First-principles data

formula & symmetry & system & method & remark & result \\
\hline
Mg2RhIn & Cmcm & +3.6% shear strain between [001] and [010] & vdW-DF3-opt1 & - & density of states within about 0.2 eV of the Fermi level 0.437 states/eV per atom \\
C8 Si5 Ti3 & P3m1, No. 156 & - & SCAN & doubtful: it includes the strain energy of another functional's geometry & formation energy -0.23 eV per atom \\
Pt1 S4 Ti1 & P3̄m1, No. 164 & - & r²SCAN+D3(BJ) & - & calculated smallest direct gap 0.520 eV \\
Se6 Sn1 Te2 Zr3 & P1, No. 1 & - & EV93 & - & calculated band gap 0.00 eV \\
HfZr2CrC4 & C2/m & - & HSE06 hybrid DFT & - & volume 11.9 Å³ per atom \\
kesterite Cu2ZnGeS4 & I-4 & -3% uniaxial strain along [110] & r2SCAN meta-GGA & - & median energy of the optical transitions 5.112 eV; energy relative to the unstrained cell 5.726 meV/atom; uniaxial stress, positive in tension -3.208 GPa \\
SrMn7O12 & Im-3 & -2% biaxial strain in the (001) plane & SevenNet-0 (machine-learned potential) & - & volume 10.6 Å³ per atom \\
Ru2 Si4 Ti3 V1 & Amm2, No. 38 & -1.5% [010] uniaxial strain & r2SCAN meta-GGA & - & density of states within about 0.2 eV of the Fermi level 0.514 states/eV per atom; spin polarisation near the Fermi level -7.65 %; largest spin moment on one atom 1.382 μB; energy relative to the unstrained cell 3.308 meV/atom; uniaxial stress, positive in tension -5.019 GPa \\